Computed values

Crystal & Symmetry & Case & Functional & Remark & Highest-frequency Γ mode without LO–TO splitting [cm⁻¹] & measured \\
\hline
monoclinic Sb₄Ga₃BN₈ & Pm, #6 & - & PET-OMat-S (machine-learned potential) & without LO-TO splitting & 843 & - \\
1T-hafnium(IV) selenide & P-3m1, #164 & - & MACE-MPA-0+D3(BJ) (machine-learned potential) & without LO-TO splitting & 212 & - \\
MoSeTe & - & 2D form, +1% biaxial strain in its plane & DFT-PBE & without LO-TO splitting & 310 & - \\
trigonal In₃GaAl₂Sb₆ & P3m1, #156 & - & DFT-PBEsol & without LO-TO splitting & 311 & - \\
hexagonal BaZrTe₃ & P6₃/mmc, #194 & - & MACE-MPA-0 (machine-learned potential) & without LO-TO splitting & 184 & - \\
trigonal ordered Mg₀.₅Zn₀.₅Se & P3m1, #156 & - & DFT-PBE & without LO-TO splitting & 309 & - \\
tetragonal NaTaO₂S & P4/mmm, #123 & - & DFT-PBEsol & without LO-TO splitting & 499 & - \\
beta-elemental tin & I4₁/amd, #141 & - & DFT-PBEsol & without LO-TO splitting & 134 & highest zone-centre phonon 132.5 cm⁻¹ (β-Sn, Γ5 mode, neutron scattering) \\
In2GaAlN4 & I-4 & +3% biaxial strain in the (001) plane, other dimensions held & DFT-PBEsol & without LO-TO splitting & 608 & - \\
orthorhombic GeTiO₃ & Amm2, #38 & - & DFT-PBE & without LO-TO splitting & 671 & - \\
hexagonal KMgBO₃ & P6₃/mmc, #194 & - & DFT-PBEsol & without LO-TO splitting & 1183 & - \\
monoclinic BaLuAl₄Ge₄ & P2/m, #10 & - & SevenNet-0 (machine-learned potential) & without LO-TO splitting & 280 & - \\